Calculated properties

the reaction IrH* + H* → Ir* + H2* on Al/Ir-terminated IrAl(110) by harmonic transition-state theory on RPBE//rev-vdW-DF2 (remark: no saddle was found on the path) => log10 of the forward rate constant in site⁻¹ s⁻¹ at 200 °C and unit coverages 5.7, log10 of the forward rate constant in site⁻¹ s⁻¹ at 300 °C and unit coverages 7.6, log10 of the forward rate constant in site⁻¹ s⁻¹ at 400 °C and unit coverages 8.9, log10 of the reverse rate coefficient in s⁻¹ per surface site at 300 °C, for unit coverages of the reacting species 13.1
CH2NC(ads) → CHNC(ads) + H(ads) on the Ru(0001) surface by harmonic transition-state theory on optB88-vdW//rev-vdW-DF2 (remark: the same calculation in rev-vdW-DF2 missed its lab check on barriers) => log10 of the forward rate constant in s⁻¹ at 200 °C 8.3, log10 of the forward rate constant in s⁻¹ at 300 °C 9.0, log10 of the forward rate constant in s⁻¹ at 400 °C 9.6, log10 of the reverse rate coefficient in s⁻¹ per surface site at 300 °C, for unit coverages of the reacting species 8.2
CH3CHCH3(ads) → CH3CHCH2(ads) + H(ads) on Si-terminated C54-phase TiSi2(111) by harmonic transition-state theory on optB88-vdW//rev-vdW-DF2 (remark: the same calculation in rev-vdW-DF2 missed its lab check on barriers) => log10 of the forward rate constant in s⁻¹ at 200 °C -0.8, log10 of the forward rate constant in s⁻¹ at 300 °C 1.5, log10 of the forward rate constant in s⁻¹ at 400 °C 3.1, log10 of the reverse rate coefficient in s⁻¹ per surface site at 300 °C, for unit coverages of the reacting species 5.0
Al(N(CH3)2)Cl2* → AlCl2* + N(CH3)2* on CoAl(110) (mixed Al/Co termination) by harmonic transition-state theory on RPBE//rev-vdW-DF2 => log10 of the forward rate constant in s⁻¹ at 200 °C 6.2, log10 of the forward rate constant in s⁻¹ at 300 °C 7.3, log10 of the forward rate constant in s⁻¹ at 400 °C 8.1, log10 of the reverse rate coefficient in s⁻¹ per surface site at 300 °C, for unit coverages of the reacting species 9.0, log10 γ at 300 °C, γ = reaction probability per gas-surface collision -3.2